DFT results

formula & case & method & remark & result \\
\hline
4H-SiC(0001), with one H on each top Si atom, after adsorbing 4.1 H per nm² & 0.98 nm^2 surface supercell & rev-vdW-DF2//r²SCAN+rVV10 & a rebuilt layer, which a real surface needn't reach; on the hexagonally stacked one of this polytype's two terraces; r2SCAN+rVV10 missed its lab check on level shifts & shift of the vacuum level from the unmodified surface (against the potential deep in the slab) -0.47 eV \\
Hacac/Ru(10$\bar{1}$5) & Hacac: acetylacetone (enol) & optB88-vdW//rev-vdW-DF2 & the same calculation in rev-vdW-DF2 missed its lab check & adsorption energy (negative if bound) -2.43 eV; formation energy (against CH4(g), H2O(g) and H2(g)) 2.79 eV \\
m-hafnium oxide & Pd substitutional on Hf, total magnetization (μB): 0 for q = -2, 1 for q = -3 & DFT-HSE06 & such barriers missed their lab check, and real ones can be far lower & classical capture barrier from the configuration-coordinate curves (electron capture at charge -2) 0.00 eV; Marcus capture barrier (electron capture at charge -2) 0.00 eV \\
dissociative attachment of a free electron to CHFBrI (gas phase, products CHBrI⁻ and F) & - & B2GP-PLYP-D3(BJ)//ωB97X-D3(BJ) & not checked against measurements & thermochemical threshold energy at 0 K 2.70 eV \\